Within PW91, a neutral O vacancy in corundum-type In2O3 (R-3c) (40-atom cell, O-rich) (remark: doubtful: it includes the strain energy of another functional's geometry) is found to have a ΔE_f of 3.62 eV.